First-principles data

| Formula | Symmetry | Case | Theory | Result |
|---|---|---|---|---|
| AlInSc2N4 | P2/m | - | PET-OMAD-S (machine-learned potential) | softest optical mode frequency at q = 0 (negative if unstable) 152.7 cm^-1 |
| Sc2CdIn | Fm-3m | - | HISS | softest optical mode frequency at q = 0 (negative if unstable) 121.3 cm^-1 |
| Cs2TeCl4I2 | I4/mmm | pressure: 4.5 GPa | r²SCAN+D3(BJ)-ATM | softest optical mode frequency at q = 0 (negative if unstable) 33.42 cm^-1; average high-frequency dielectric constant 5.147; directionally averaged long-wavelength refractive index 2.269 |
| NiPt4Co | P4/mmm | +2.25% [100] uniaxial strain, lateral dimensions fixed | GGA-PBEsol | softest optical mode frequency at q = 0 (negative if unstable) 64.32 cm^-1 |
| SnAuBa | P63/mmc | - | HSEsol | softest optical mode frequency at q = 0 (negative if unstable) 35.05 cm^-1 |
| Pd3In | Pm-3m | +0.75% biaxial strain in the (111) plane | GGA-PBEsol | softest optical mode frequency at q = 0 (negative if unstable) 122.0 cm^-1 |
| CuLaTe | P-6m2 | same cell size and shape as LaPdTe | r²SCAN | softest optical mode frequency at q = 0 (negative if unstable) -62.89 cm^-1 |
| Bi2Pt2Pd | R-3m | - | GGA-PBEsol | softest optical mode frequency at q = 0 (negative if unstable) 80.41 cm^-1 |
| Cr2Tl | I4/mmm | - | GAM | softest optical mode frequency at q = 0 (negative if unstable) 149.4 cm^-1 |
| InNaRb2I4 | P2/m | - | r²SCAN | softest optical mode frequency at q = 0 (negative if unstable) 23.86 cm^-1; average high-frequency dielectric constant 3.401; directionally averaged long-wavelength refractive index 1.844 |
| D022 VPt3 | I4/mmm | +0.75% uniaxial strain along [110] | MEAM (force field) | softest optical mode frequency at q = 0 (negative if unstable) 124.2 cm^-1 |
| Al3GaSc2N6 | P3m1 | - | GGA-PBEsol | softest optical mode frequency at q = 0 (negative if unstable) 102.2 cm^-1; average high-frequency dielectric constant 7.548; lattice thermal conductivity (κxx + κyy + κzz)/3 at 300 K 11.62 W/mK; lattice thermal conductivity perpendicular to the c axis at 300 K 13.46 W/mK; direction-averaged lattice contribution to the thermal conductivity at 300 K with every element isotopically pure 11.66 W/mK; directionally averaged long-wavelength refractive index 2.747 |